| Formula | Symmetry | Case | Functional | Remark | Result |
|---|---|---|---|---|---|
| trigonal Ag3Mg2SbO6 | P3112, trigonal | - | r²SCAN | - | compliances at 0 K (S11 + S12) 4.38 1/TPa; compliances at 0 K (S13) -0.67 1/TPa; compliances at 0 K (S33) 2.80 1/TPa |
| CaB2O2(OH)4 | C2/c | holes | r2SCAN with spin–orbit coupling | - | Seebeck coefficient at 300 K (doping 1e+18 per cm³) 714 μV/K; Seebeck coefficient at 300 K (doping 1e+19 per cm³) 516 μV/K; Seebeck coefficient at 300 K (doping 1e+20 per cm³) 321 μV/K; Seebeck coefficient at 300 K (doping 1e+21 per cm³) 149 μV/K |
| SrZn2WN4 | I-42m | at 300 K | r²SCAN | - | frequency below which heat is carried (50%) 59 cm-1; frequency below which heat is carried (90%) 144 cm-1 |
| orthorhombic CsCeCuS3 | Cmcm, orthorhombic | p-type conduction | r2SCAN with spin–orbit coupling | The undoped crystal's own electrons and holes change the coefficient by 10 μV/K or more up to 10¹⁸ per cm³ at 600 K and up to 10¹⁹ at 900 K, and the second set's often at heavier doping and lower temperature too. Those values hang on the gap, and on giving electrons and holes the same relaxation time. r2SCAN usually makes a gap too narrow. HSE06 gives these bands a gap of 1.69 eV | Seebeck coefficient at 300 K (doping 1e+18 per cm³) 598 μV/K; Seebeck coefficient at 300 K (doping 1e+19 per cm³) 401 μV/K; Seebeck coefficient at 300 K (doping 1e+20 per cm³) 213 μV/K; Seebeck coefficient at 300 K (doping 1e+21 per cm³) 90 μV/K |
| orthorhombic Sr2ScGaS5 | Cmc21, orthorhombic | - | r²SCAN | - | vibrational free energy (50 K) 36 meV/atom; vibrational free energy (100 K) 33 meV/atom; vibrational free energy (200 K) 16 meV/atom; vibrational free energy (298 K) -11 meV/atom; vibrational free energy (600 K) -135 meV/atom; vibrational free energy (1000 K) -359 meV/atom |
| tetragonal diindium pentatelluride | I4/m, tetragonal | p-type conduction | r2SCAN with spin–orbit coupling | The undoped crystal's own electrons and holes change the coefficient by 10 μV/K or more up to 10¹⁸ per cm³ at 900 K, and the second set's often at heavier doping and lower temperature too. Those values hang on the gap, and on giving electrons and holes the same relaxation time. r2SCAN usually makes a gap too narrow. HSE06 gives these bands a gap of 1.45 eV | highest power factor over relaxation time (300 K) 26 ×10¹⁰ W/(m K² s); highest power factor over relaxation time (600 K) 47 ×10¹⁰ W/(m K² s); highest power factor over relaxation time (900 K) 55 ×10¹⁰ W/(m K² s) |
| hexagonal WMo2S6 | P-6m2, hexagonal | - | r2SCAN+rVV10 | - | formation energy -0.96 eV/atom |
| hexagonal Rb2ThF6 | P-62m, hexagonal | - | r²SCAN | - | rms displacement along one axis at 298 K (Rb) 0.124 Å; rms displacement along one axis at 298 K (Th) 0.084 Å; rms displacement along one axis at 298 K (F) 0.120 Å |
| monoclinic Cd2PCl2 | P21/c, monoclinic | - | r²SCAN | - | rms displacement along one axis at 298 K (Cd) 0.156 Å; rms displacement along one axis at 298 K (P) 0.101 Å; rms displacement along one axis at 298 K (Cl) 0.148 Å |
| monoclinic V2MoF8 | C2/m, monoclinic | T = 600 K | r2SCAN+U | - | cubic forces at classical thermal displacements percent of harmonic 28; four phonon percent of heat carrying phonons scattering 17; tunnelling percent of conductivity 21 |
| orthorhombic KSrPS4 | Pnma, orthorhombic | - | r2SCAN+rVV10 | - | isochoric specific heat at 298 K 0.539 J/(g K) |
| wurtzite-derived zinc titanium nitride | - | - | r²SCAN | - | powder d 24.9 pm/V; largest d with pump and harmonic polarised alike 43.0 pm/V; Miller ratio 0.102 pm/V |
| KLi6IrO6 | R-3m | - | r²SCAN | without LO-TO splitting | highest zone-center phonon 679 cm-1 |
| tetragonal BaSiP2 | I-42d, tetragonal | - | HSE06 | - | electronic permittivity 8.60; refractive index 2.93; birefringence 0.275; reflectance below the gap 0.242; electronic polarisability 16.7 Å³ per formula unit |
| kalsilite (KAlSiO4) | P63, hexagonal | - | r²SCAN | - | electron Frohlich coupling 3.17; electron polaron binding 177 meV; electron polaron mass 0.98 m_e; hole Frohlich coupling 6.73; mean longitudinal polar phonon 53 meV |
| monoclinic Sn4TeSe2S | P2/m, monoclinic | conduction electrons | r2SCAN with spin–orbit coupling | The undoped crystal's own electrons and holes change the coefficient by 10 μV/K or more up to 10²⁰ per cm³ at 300 K, up to 10²⁰ at 600 K and up to 10²⁰ at 900 K, and the second set's often at heavier doping and lower temperature too. Those values, of which some even have their sign reversed, hang on the overlap, and on giving electrons and holes the same relaxation time. r2SCAN can close a real gap. HSE06 gives these bands no gap | highest power factor over relaxation time (300 K) 6.9 ×10¹⁰ W/(m K² s); highest power factor over relaxation time (600 K) 27 ×10¹⁰ W/(m K² s); highest power factor over relaxation time (900 K) 59 ×10¹⁰ W/(m K² s) |